## a 5-atom Cu cluster on W(110), with half a layer of O in threefold hollows (2×1), unreacted with the surface
r2SCAN+rVV10 results
remark: this method missed its lab check; a larger cell may hold a lower, longer shape; rests on an intact structure that is metastable against reacting with the surface
energy of the heaped or upright form less the flat-lying form: 0.22 eV

## Co_3 cluster on α-cristobalite SiO2(101) with 4.9 Si-CH3 groups per nm², unreacted with the surface
PBEsol results
remark: the same calculation in r2SCAN+rVV10 missed its lab check; an atom lies within the surface; rests on an intact structure that is metastable against reacting with the surface; the flat form isn't level
energy of the heaped or upright form less the flat-lying form: 0.50 eV